Computed values

HfO₂ (amorphous) contacted on both sides by Ti₃AlC(001), Al atom (bonded to 8 Ti at 2.85 to 3.13 Å and 1 Hf at 3.30 Å; 1.7 Å from the defect's centre; in the electrode's outer plane) at an O vacancy (1.8 Å into the amorphous HfO2 from the electrode's outer plane) in a stack
functional: LAK ΔSCF on r2SCAN geometries
remark: atoms' shifts narrowly missed their lab check; one small model of the interface; the stack's own moments are left out; the frozen core made Al's shifts 12% off in test molecules
XPS binding-energy shift of Al 2p from the same atom's defect-free value: -0.39 eV

alpha-aluminum oxide (#167), vacant O site, charge -2, atom: Al with 3 O at 1.97 to 2.16 Å and 2 Al at 2.48 Å, 1.1 Å from the defect
functional: HSE06 ΔSCF on r2SCAN geometries
remark: such values missed their lab check, which had only other elements
Al 2p BE shift vs. pristine crystal: -3.02 eV